## TiAuAl [F-43m]
DFT-LDA results
lowest q = 0 optical phonon frequency ν_opt (minus sign if imaginary): 237.3 cm-1